Calculated properties

PBEsol gives a 2D sheet of IrSF (remark: doubtful) an ionization energy of 5.68 eV.
LDA gives scandium cobalt germanide (ScCo6Ge6) in P6/mmm a calculated band gap of 0.00 eV.
AM05 predicts that intermetallic Co5Pd4Ni in P3m1 has a density of states within about 0.4 eV of the Fermi level of 1.073 states/eV per atom, a spin polarisation near the Fermi level of -64.81 % and a largest spin moment on one atom of 1.936 μB.
HISS predicts that the (100) face of potassium sodium niobium selenide (K2NaNbSe4) in I-42m (film 15.9 angstroms in thickness) (remark: doubtful: the cells may differ in a second way, such as a distortion that only some of them made, so their differences needn't come from the stated change) has an electron affinity of 3.69 eV.
HSE12s predicts that the (100) YBa2O3F surface in P4/nmm (film 8.7 angstroms in thickness) has an electron affinity of 0.91 eV.
TM predicts that Sb substituting for Pb (6-fold site) in Pd3Pb2Se2 in R-3m (1 in 8) (remark: doubtful: it includes the strain energy of another functional's geometry) has a substitution energy of 0.40 eV.
r2SCAN gives intermetallic Sr4Mg3 in P6/mmm a density of states within about 0.4 eV of the Fermi level of 1.037 states/eV per atom.
PBEsol predicts that intermetallic Rh3Ni2CuAl6 in C2/m has a density of states within about 0.4 eV of the Fermi level of 0.448 states/eV per atom, a shear modulus (Hill average) of 64.69 GPa, a Young's modulus (Hill average) of 173.7 GPa, a Poisson's ratio (Hill average) of 0.342, a longitudinal speed of sound in a polycrystal of 6.174 km/s and a transverse speed of sound in a polycrystal of 3.022 km/s.
LDA gives the (110) intermetallic Pt3Ni7 surface in Pmm2 (film 8.4 angstroms in thickness) (remark: doubtful: it includes the strain energy of another functional's geometry) a surface energy of 2.58 J/m2.
HISS gives the (100) surface of BaCuPS4 in I-4 (6.8 Å film) a calculated smallest direct gap of 4.163 eV.
r2SCAN predicts that the (10-10) intermetallic NbCo2 surface in P6_3/mmc (film 12.2 angstroms in thickness) has a net moment of 1.26 μB/atom.
HSE06 predicts that ZnHgGe2P2As2 in P1 has an energy of formation of -0.13 eV/atom.
PET-OMat-S (machine-learned potential) predicts that the neutral point defect v_Ti (next to 3 Hf, 1 Ti and 12 Zn) in intermetallic HfTi3Zn8 in P3m1 (36-atom simulation cell, with respect to the elemental phases) has a defect formation energy of 1.97 eV.
HSE12s gives strontium gallium silicide (SrGaSi) in P-6m2 a density of states within about 0.2 eV of the Fermi level of 0.322 states/eV per atom and a mean Fermi velocity of 6.911 10⁵ m/s.
r2SCAN gives the (010) intermetallic AgCuNiSn surface in Ama2 (film 13.4 angstroms in thickness) a work function of 4.44 eV.
PBEsol gives the neutral point defect Au_Cu in intermetallic AuCu2Zn in P4/mmm (cell size N_atoms = 32) a density of states within about 0.4 eV of the Fermi level of 0.304 states/eV per atom.
r2SCAN+rVV10 predicts that Zr substituting for Ti (site 2 of 3) in Ti5Al2N3 in R-3m (1 in 20) has a density of states within about 0.4 eV of the Fermi level of 0.434 states/eV per atom.
r2SCAN+rVV10 predicts that Rb2Ni3S4 in Fmmm (remark: doubtful: it includes the strain energy of another functional's geometry) has an energy of formation of -0.93 eV/atom.
HSE06 gives the neutral point defect v_Si (site 7 of 8) in SnGe5Si8 in Cm (cell size N_atoms = 28) a calculated gap between filled and empty levels of 0.000 eV.
vdW-DF-cx predicts that Ba4SnF10 in I4/m has a mean electron mass of 1.18 m_e.
r2SCAN gives Cu substituting for Fe in Fe3Se4 in R-3 (1 in 12) a density of states within about 0.4 eV of the Fermi level of 0.572 states/eV per atom, a spin polarisation near the Fermi level of -5.41 %, a net spin moment of the cell of 29.25 μB and a largest spin moment on one atom of 2.875 μB.
HSE06+D3(BJ) gives a 2D sheet of Zr2SSeTe2 in Pm (1 monolayer) (remark: doubtful: it includes the strain energy of another functional's geometry) an energy of formation of -1.19 eV/atom.
r2SCAN predicts that TlSe-type InGaTe2 in I4/mcm (remark: doubtful: the gap is so narrow that the bands may be crossed or inverted) has a calculated band gap of 0.06 eV.
PBEsol predicts that AuNiSb in F-43m has an elastic constant C44 of 19.49 GPa, a Poisson's ratio (Hill average) of 0.420, a longitudinal speed of sound in a polycrystal of 3.665 km/s, a transverse speed of sound in a polycrystal of 1.358 km/s and an elastic Debye temperature of 175.3 K.